First-principles data

When a recoiling Si atom in Si2N2O (sinoite structure, axes c < b < a, bonded to 3 N and 1 O, 200-atom cell at 0 K, kicked along [0.4 -1 0.14], 32° from pointing at a bonded neighbour, on a line that passes 0.5 Å from the Si atom 3.0 Å ahead, one trajectory after a recoil of 56.3 eV) is calculated with HSE06 on r²SCAN geometries (remark: not checked against measurements), the highest potential energy of any trajectory frame, referenced to the ideal crystal is 44.85 eV. We ran r²SCAN molecular dynamics on the F recoil in AlF3 (α-AlF3, 2 Al neighbours, 176-atom supercell at 0 K, PKA direction [0.86 0.14 -1 0.32], 29° from the closest bond direction, impact parameter 0.9 Å with the Al atom 1.6 Å ahead, single trajectory at E_PKA = 29.7 eV) and found that its ΔE_pot at 3.24 fs (relative to the pristine crystal) is 3.93 eV, its ΔE_pot at 4.55 fs (relative to the pristine crystal) is 8.18 eV, its ΔE_pot at 5.93 fs (relative to the pristine crystal) is 11.18 eV, its ΔE_pot at 9.13 fs (relative to the pristine crystal) is 9.78 eV, its ΔE_pot at 14.03 fs (relative to the pristine crystal) is 11.66 eV and its ΔE_pot at 20.87 fs (relative to the pristine crystal) is 13.31 eV.